DFT results

According to HSE06+D3, GeSi₁₇C₁₈ (space group Cm, No. 8) has a computed energy band gap of 3.21 eV.